Simulation summary

crystal, space group, functional, remark, effective mass of electrons [m_0]
CdGa2Se3Te, P1, DFT-PBEsol, -, 0.12
RuAsP, Pmn21, rev-vdW-DF2, -, 0.73
SrCuO6I, P312, optB88-vdW+U, -, 2.22
MoTeSe, Cm, r2SCAN+rVV10, doubtful, 0.64
YNbO4, P2/c, DFT-PBEsol, -, 1.84
CaCdZnO3, P21/m, DFT-PBEsol, -, 0.23
ordered Cd0.25Mg0.5Zn0.25Se0.25Te0.75, Amm2, DFT-PBEsol, -, 0.14
Cs2Ag2SiC3, Pmm2, PBEsol+D3(BJ), doubtful: it relaxed to a cell whose proportions differ from the given one's by over 8%, 0.60
Sr3AsBr3, Pm-3m, TASK, -, 0.44
SrSnF6, R-3m, mTASK, -, 0.79
SrPbSb2O4Cl2, Amm2, DFT-r2SCAN, -, 0.62
MgGa2GeN4, I-42m, DFT (LDA), -, 0.21
KZn2BSe3Cl2, R32, DFT (LDA), -, 1.21
Cu2ZnGeTe2Se2, P1, DFT-HSE06, doubtful, 0.11
SrCrO4 (strontium chromate), I41/amd, DFT-r2SCAN, -, 1.47
ordered In0.5Ga0.5VO4, C2/m, DFT-r2SCAN, -, 3.30
ordered GeS0.5Te0.5Se, Cm, rVV10, doubtful: the gap is so narrow that the bands may be inverted, 0.41
Rb2HOCl, P21/m, DFT (LDA), -, 0.41
Ag2ScInBr6, R3, DFT-r2SCAN, -, 1.39
MgAg2SnS4, I-4, DFT-r2SCAN, -, 0.20
Cd2HgMgTe4, Pmm2, MS-B86bl, -, 0.08
Na6OS2, P-3m1, SCAN+rVV10, -, 0.30
Ca3PbTe2Br4, Pm, DFT-r2SCAN, -, 0.47
ordered ZnS0.25Se0.5Te0.25, Pmm2, DFT-r2SCAN, -, 0.14
MgZnCd5Te7, Cm, DFT-PBEsol, -, 0.08
Cs3TeO4Cl, P-43m, MVS, -, 0.70
In2SnTeO8, Cmmm, mBJ, -, 0.31
K2In2Si3GeO12, P1, r2SCAN+D3(BJ), -, 0.42
Ag2NaTa3O9, P-3m1, DFT-PBEsol, doubtful, 0.41
TlTaF6, R-3m, DFT-PBEsol, doubtful: two programs disagree under PBEsol, 1.75
Al3Sb2As, Cm, DFT-PBEsol, -, 0.10
ordered MgSe0.5S1.5, Pm, DFT-HSE06, -, 0.31